Computed values

EAM (force field) predicts that C14 Laves phase Co2Ta ((10-10) biaxial strain, ε = +2.4%) has a strain energy of 12.81 meV per atom and a mean in-plane stress σ∥ (positive = tensile) of 6.354 GPa.
r2SCAN+D3(BJ) predicts that CH3SiNO [Pnma] ((001) biaxial strain, ε = +1%) has a cell volume per atom of 12.3 Å^3/atom.
HISS predicts that C10H14O4Pt [P-1] (at 2 GPa) has a calculated Eg of 3.94 eV.
SevenNet-l3i5 (machine-learned potential) predicts that Cu5Ag2 [I4/mmm] (starting from the Immm structure) has a total-energy difference E − E_I4/mmm of 0.00 meV per atom.
HSE gives CrRbS2O8 [P-3] a calculated Eg of 5.08 eV.
GGA-PBEsol gives CrCo2Ge [P4/mmm] (+1.6% biaxial strain in the (110) plane, other dimensions held) an electronic DOS in a window of about ±0.2 eV centered on the Fermi energy of 0.541 states/eV per atom, a ⟨vF⟩ of 2.272 10⁵ m/s, a spin polarization near EF of 91.40 %, a largest on-site spin moment of 1.976 μ_B, a strain energy of 8.252 meV per atom and a mean in-plane stress σ∥ (positive = tensile) of 7.314 GPa.
GGA-PBEsol gives Ni9Mn2Sb [P4/mmm] an electronic DOS in a window of about ±0.4 eV centered on the Fermi energy of 0.975 states/eV per atom, a spin polarization near EF of 5.05 % and a largest on-site spin moment of 3.095 μ_B.
SevenNet-l3i5 (machine-learned potential) gives SnGaNi2Fe4 [P-4m2] (remark: doubtful: it relaxed to a cell whose proportions differ from the given one's by over 8%) a Hill-averaged shear modulus GH of 37.38 GPa, a Young's modulus (Voigt–Reuss–Hill average) of 103.7 GPa, a c11 of 209.4 GPa, a c12 of 96.54 GPa, a c13 of 149.0 GPa and a c33 of 167.7 GPa.
optB88-vdW predicts that PtTaS4 [P2/m] has a cell volume per atom of 20.0 Å^3/atom.
optPBE-vdW gives Pt10GaTiP2 [I4/mmm] an electronic DOS in a window of about ±0.4 eV centered on the Fermi energy of 0.467 states/eV per atom.
r2SCAN+D3(BJ) gives Nb3Se2 [I4/mmm] (+3% biaxial strain in the (001) plane, other dimensions held) an average nearest-neighbor distance of 2.731 angstrom, a minimum first-shell coordination distance d_min of Se of 2.731 angstrom and a longest center-to-vertex distance in the Se coordination polyhedron of 2.733 angstrom.
r²SCAN predicts that RhFe2Zr3 [P4/mmm] has a calculated Eg of 0.00 eV.
LDA+U gives C5FeO5 [C2/c] (external pressure of 2 GPa) (remark: doubtful) a hole conductivity effective mass (directional harmonic mean) of 4.832 m₀.
r²SCAN predicts that CoHf4Se8 [C2/m] has an enthalpy of formation of -1.37 eV/atom.
OFR2 predicts that CrMgCl6 [R-3] has an electronic DOS in a window of about ±0.2 eV centered on the Fermi energy of 0.499 states/eV per atom, a spin polarization near EF of 99.29 % and a largest on-site spin moment of 2.325 μ_B.
HSE predicts that In3Al2P3Sb2 [Imm2] (+0.5% uniaxial strain along [100]) has a calculated Eg of 1.13 eV.